Q: What does r²SCAN give for Zn$_5$Se$_2$Te$_3$ (space group I-4m2, #119)?
A: The density is 5.511 g/cm³, the mean distance to the nearest neighbour is 2.558 Å, the lattice constant a is 4.210 Å, the lattice constant c is 29.50 Å and the mean distance from the Zn site to its 4 nearest neighbours is 2.572 Å.

Task: estimate the GGA-PBEsol result for MnFePdGa (space group F-43m).
Answer: density 9.426 g/cm³, mean distance to the nearest neighbour 2.541 Å, lattice constant a 5.869 Å and mean distance from the Pd site to its 8 nearest neighbours 2.541 Å

Q: What does r²SCAN give for Cd3AsBr3 (space group Pm)?
A: The density is 4.499 g/cm³, the mean distance to the nearest neighbour is 2.625 Å, the lattice constant a is 7.209 Å, the lattice constant b is 4.505 Å, the lattice constant c is 7.424 Å and the mean distance from the Cd site to its 4 nearest neighbours is 2.689 Å.

Task: estimate the r²SCAN result for RhRu$_3$ (space group P6$_3$/mmc, #194).
Answer: density 12.46 g/cm³, mean distance to the nearest neighbour 2.645 Å, lattice constant a 5.408 Å, lattice constant c 4.273 Å and mean distance from the Rh site to its 12 nearest neighbours 2.676 Å

Q: What does r²SCAN give for Ru$_7$Al (space group Fm-3m, #225)?
A: The density is 11.21 g/cm³, the mean distance to the nearest neighbour is 2.679 Å, the lattice constant a is 7.578 Å and the mean distance from the Ru site to its 12 nearest neighbours is 2.679 Å.

As measured, WP2 (phase not stated) has a density of 9.17 g/cm³ (X-ray).
Q: What does r²SCAN give for WP2 (space group Immm)?
A: The density is 9.070 g/cm³, the mean distance to the nearest neighbour is 2.400 Å, the lattice constant a is 3.271 Å, the lattice constant b is 4.586 Å, the lattice constant c is 12.00 Å and the mean distance from the W site to its 8 nearest neighbours is 2.528 Å.

Task: estimate the r²SCAN result for Zr6PtAg (space group Pm-3).
Answer: density 8.514 g/cm³, mean distance to the nearest neighbour 2.778 Å, lattice constant a 5.494 Å and mean distance from the Ag site to its 12 nearest neighbours 3.086 Å

Q: What does r²SCAN give for NbRuMo$_2$ (space group Imm2, #44)?
A: The density is 10.21 g/cm³, the mean distance to the nearest neighbour is 2.681 Å, the lattice constant a is 3.144 Å, the lattice constant b is 4.517 Å, the lattice constant c is 8.837 Å and the mean distance from the Ru site to its 8 nearest neighbours is 2.751 Å.